First-principles data

- ordered Ta5Mo0.5W0.5 (C2/m): r2SCAN meta-GGA shortest distance from Mo to its first shell of neighbours 2.783 Å, longest distance from Mo to its first shell of neighbours 2.855 Å
- BaSrMo2O8 (Pm): HSE06 hybrid DFT shortest distance from Mo to its first shell of neighbours 1.733 Å, longest distance from Mo to its first shell of neighbours 1.782 Å